Computed values

Within DFT (PBEsol), neutral hydrogen in an interstitial position in Al2AsSb (space group P-4m2) (32-site supercell) (remark: doubtful: the moment doesn't fit the electron count, so bands are partly filled on this k-mesh) is found to have a total spin magnetic moment of the cell of 0.851 μ_B and a largest atomic spin magnetic moment of 0.132 μ_B.
Within DFT (PBEsol), Fe substituting for Co in Co2ZrSi2 (space group I4/mmm) (25% Fe) is found to have an electronic density of states near the Fermi level (within about 0.4 eV) of 0.613 states/eV per atom.
The (110) surface of ScVSi4 (space group F222) (8.4 Å film) was studied in DFT (PBE), where its surface energy γ equals 1.78 J/m².
Within PBE+D3(BJ), a two-dimensional structure of MoWSe4 (space group Pm) (1-layer slab) is found to have a cleavage energy Ecl of 0.56 J/m².